Simulation summary

Task: estimate the rSCAN result for SrAgAs (strontium silver arsenide) in No. 194 (remark: doubtful: it includes the strain energy of another functional's geometry).
Answer: energy relative to the P-6m2 structure -49.98 meV/atom

Q: What does PBEsol give for MgCdSe2 in R-3m?
A: The energy relative to the P-6m2 structure is -28.63 meV/atom.

Q: What does HSE06 give for RbKHgSb (rubidium potassium mercury antimonide) in No. 216 (remark: doubtful: it includes the strain energy of another functional's geometry)?
A: The energy relative to the P-6m2 structure is 46.48 meV/atom.

Q: What does RPA@r²SCAN give for 2H-tantalum disulphide in No. 194?
A: The energy relative to the P-6m2 structure is -1.53 meV/atom.

Q: What does mBEEF give for CaAuAs (calcium gold arsenide) in No. 189?
A: The energy relative to the P-6m2 structure is 85.38 meV/atom.